Relaxed structures from a DFT study of the reaction Mo(CH2CHCHCH2)(CH2CHCCH2)* → Mo(CH2CHCHCH2)* + CH2CHCCH2* on Mo(110) precovered with 8.0 O per nm²

They can include metastable forms and reference structures, such as a clean host or a free molecule. Learned potentials proposed many of the starting structures, and made any amorphous part.

A slab (Mo64O9), relaxed in rev-vdW-DF2 with the first 32 atoms held:
73
Lattice="10.9074 0 0 -3.6358 10.2836 0 0 0 25" pbc="T T F"
Mo 0 0 6
Mo 2.727 0 6
Mo 5.454 0 6
Mo 8.181 0 6
Mo -0.909 2.571 6
Mo 1.818 2.571 6
Mo 4.545 2.571 6
Mo 7.272 2.571 6
Mo -1.818 5.142 6
Mo 0.909 5.142 6
Mo 3.636 5.142 6
Mo 6.363 5.142 6
Mo -2.727 7.713 6
Mo 0 7.713 6
Mo 2.727 7.713 6
Mo 5.454 7.713 6
Mo 0.909 1.285 8.226
Mo 3.636 1.285 8.226
Mo 6.363 1.285 8.226
Mo 9.089 1.285 8.226
Mo 0 3.856 8.226
Mo 2.727 3.856 8.226
Mo 5.454 3.856 8.226
Mo 8.181 3.856 8.226
Mo -0.909 6.427 8.226
Mo 1.818 6.427 8.226
Mo 4.545 6.427 8.226
Mo 7.272 6.427 8.226
Mo -1.818 8.998 8.226
Mo 0.909 8.998 8.226
Mo 3.636 8.998 8.226
Mo 6.363 8.998 8.226
Mo 7.262 2.595 10.448
Mo 0.894 5.154 10.439
Mo 6.336 5.171 10.43
Mo 2.696 0.017 10.494
Mo 5.449 0.006 10.491
Mo 8.177 0.005 10.466
Mo 10.89 0.008 10.489
Mo 1.8 2.59 10.481
Mo 4.527 2.603 10.507
Mo 9.978 2.589 10.454
Mo 3.626 5.162 10.488
Mo 9.064 5.158 10.456
Mo -0.021 7.723 10.46
Mo 2.72 7.715 10.47
Mo 5.441 7.719 10.452
Mo 8.148 7.712 10.46
Mo 8.108 3.848 12.576
Mo -0.122 3.942 12.591
Mo -0.887 6.444 12.607
Mo 7.257 6.491 12.65
Mo 3.504 1.341 12.737
Mo 6.27 1.26 12.666
Mo 0.768 1.395 12.725
Mo 8.935 1.353 12.661
Mo 5.445 3.822 12.693
Mo 2.54 3.949 12.729
Mo 4.584 6.394 12.708
Mo 1.748 6.535 12.654
Mo -1.798 9.05 12.73
Mo 0.894 9.094 12.673
Mo 6.351 9.051 12.674
Mo 3.678 8.966 12.759
O 4.056 4.772 13.831
O -2.204 7.321 13.833
O 5 2.221 13.87
O 2.154 2.323 13.898
O 3.163 7.308 13.862
O 2.312 9.936 13.885
O -3.189 10.01 13.857
O -0.401 9.955 13.921
O 5.047 10.038 13.866
